First-principles data

a-SiO₂ with a surface OH coverage of 4.1 per nm², reaction O-H* + MoF6 → O-MoF5* + HF at a full inhibitor layer of (dimethylamino)trimethylsilane (bound by SiMe3(NMe2) + H* → SiC3H9* + C2H7N; 2.8 per nm²), 1.45 nm² surface unit cell
functional: r2SCAN+rVV10
remark: one patch of a glass that a learned potential made; the slab has a lower form
Bader atomic charge of the O atom taking part in the reaction, at the transition state: -1.35 e
Bader atomic charge of the H atom taking part in the reaction, at the transition state: 0.71 e
Bader atomic charge of the Mo atom taking part in the reaction, at the transition state: 3.16 e
Bader atomic charge of the F atom taking part in the reaction, at the transition state: -0.71 e